Computed values

Calculations on an In atom (neighbours O at 2.04, 2.16, 2.16 and 2.24 Å; H at 1.82 Å; nearest metal In at 3.04 Å; 1.66 Å from the defect) at an O vacancy holding one H (charge +1; as H on metal; the missing O was bonded to 2 In and 1 Zn; nearest metals In at 1.7 Å, In at 2.4 Å, Ga at 3.1 Å, Zn at 3.3 Å and In at 3.6 Å) in a-InGaZnO₄ at a low density of 4.75 g/cm³ with LAK on r2SCAN geometries (remark: such values missed their lab check, which had only other elements; a learned potential made the glass) yield a QCC C_Q for In-115 of -296 MHz and a ηQ of 0.62.